La3YIr2 in C2/m
functional: r2SCAN
heat of formation: -0.69 eV per atom

GeNb4Se8 in P63/mmc
functional: r2SCAN
imaginary part of the dielectric constant due to interband transitions at 3 eV: 12
imaginary part of the dielectric constant due to interband transitions at 5 eV: 11

YAu3Al3 in P21/m
functional: r2SCAN
remark: metallic, and in good metals electrons carry most of the heat
B/G ratio: 2.65
longitudinal sound velocity: 4.10 km/s
shear sound velocity: 2.05 km/s
average sound velocity: 2.30 km/s
characteristic Debye temperature Θ: 258 K
minimum lattice thermal conductivity: 0.65 W/(m·K)

Sc3RhGa3 in C2/m
functional: r2SCAN
C11: 158 GPa
C12: 67.9 GPa
C13: 59.7 GPa
C22: 132 GPa
C23: 90.3 GPa
C33: 134 GPa

Ag3Ni3PtO8 in C2/m
functional: r²SCAN+U
shortest Ni–O bond length: 1.94 angstrom
shortest Pt–O bond length: 1.99 angstrom
shortest Ag–O bond length: 2.04 angstrom

Ag3CmF7 in Cm
functional: r2SCAN
theoretical E_g (with SOC): 0.00 eV

Ba2Au4Ge5 in Fmmm
functional: r2SCAN
theoretical energy band gap: 0.00 eV

C16H20N4O4 in P-1
functional: r²SCAN+rVV10
compression modulus: 14 GPa

Mg3Cu8In in P3m1
functional: r2SCAN
C11: 165 GPa
C12: 88.8 GPa
C13: 72.6 GPa
C33: 184 GPa
C44: 32.3 GPa
C14: -0.9 GPa

La10Tc2Br15 in P-1
functional: r²SCAN+rVV10
mean atomic volume: 35.2 Å³ per atom

Ca8IrPd2 in C2/m
functional: r2SCAN
mean atomic volume: 28.4 Å³ per atom

Rb2Ag2NpSe4 in C2/m
functional: r²SCAN+rVV10
size of the spin moment per neptunium atom with spin-orbit interaction included: 2.93 μ_B

Ca8In2SiN4 in Ibam
functional: r²SCAN shifted to the HSE06 gap
theoretical absorption onset energy minus bandgap: 0.17 eV
threshold energy for direct absorption of 10 per micrometer: 0.79 eV
direct-transition absorption coefficient α(589 nm): 52 per μm
ideal PCE at 0.5 μm absorber thickness (direct transitions only): 10.7 %

MoIrPt in Imm2
functional: r2SCAN
N(E_F): 0.61 per eV per atom

BaPd3Cu2 in P6/mmm
functional: r2SCAN
compression modulus: 105 GPa

Y2N in R-3m
functional: r²SCAN+rVV10
ρλ product along the least favorable axis: 702 ×10⁻¹⁶ Ω m²